{"compound": "Ti7Ru9Sn4", "space_group": "I-4", "method": "r2SCAN", "largest atom-resolved magnetic moment [μB]": 1.13, "magnetisation μ0M [T]": 0.00, "spin polarization ratio at the Fermi energy (absolute value) [%]": 0.0, "magnetic energy difference ΔE = E_other − EFM (lowest-energy other order) [meV per magnetic atom]": -19}
{"compound": "Mn2CrTi2N5", "space_group": "R3m", "method": "r²SCAN+rVV10", "remark": "the magnetic order is undecided", "largest atom-resolved magnetic moment [μB]": 3.43, "magnetisation μ0M [T]": 0.00}